Computed values

a-Hf0.61Al0.22Sc0.09Y0.08OxNy (N/(N+O) = 0.09) / r²SCAN+rVV10 (remark: a learned potential made the glass) / gravimetric density: 7.706 g/cm³ / modulus of elasticity in tension: 155.777 GPa / average cation coordination: 5.936 / avg. bond length: 2.090 Å / ΔE_f: -3.445 eV per atom
a-La0.1818Hf0.1818O0.6364, tantalum at the hafnium position (Ta_Hf), site-averaged, E_F at the VBM, referenced to bcc Ta and hcp Hf / r2SCAN (remark: the same calculation in HSE06 failed its lab check; a learned potential made the glass) / ΔH_f of the defect, charge state +1: -0.61 eV / ΔH_f of the defect, charge state 0: 3.02 eV / ΔH_f of the defect, charge state -1: 6.67 eV